Calculated properties

Q: What does HSEsol give for B2O3 (Pbcn)?
A: The calculated least direct gap is 10.81 eV, the density is 3.14 g/cm³ and the energy above competing phases is 12 meV/atom.
In the lab, B2O3 (amorphous, vitreous) shows a density of 1.8766 g/cm³ (273 K).